With HSE06 hybrid DFT, we obtain for CsLiTlBr3 (P2_1/m) a calculated lowest direct bandgap of 4.44 eV, a calculated band gap with SOC of 4.19 eV and a calculated lowest direct energy gap with spin–orbit effects of 4.21 eV.

With HSE06 hybrid DFT, we obtain for half-Heusler HfIrBi a calculated lowest direct bandgap of 0.06 eV and a calculated band gap with SOC of 0.00 eV.

With HSE06 hybrid DFT, we obtain for PbMg(SO4)2 (C2/m) a calculated lowest direct bandgap of 6.49 eV, a calculated band gap with SOC of 5.45 eV and a calculated lowest direct energy gap with spin–orbit effects of 5.61 eV.

With HSE06 hybrid DFT, we obtain for Cs2HPO3 (Pnma) a calculated lowest direct bandgap of 6.56 eV and a calculated band gap with SOC of 6.53 eV.